DFT results

When tetragonal ordered CdTe₀.₅Se₀.₅ in P-4m2, #115 is calculated with G0W0 from r²SCAN (with r²SCAN's spin-orbit coupling added), the calculated excess of the least direct gap over the band gap by G0W0 with spin-orbit coupling is 0.00 eV.

We ran G0W0 from r²SCAN (with r²SCAN's spin-orbit coupling added) on grumiplucite (Bi₂HgS₄) and found that its calculated excess of the least direct gap over the band gap by G0W0 with spin-orbit coupling is 0.00 eV.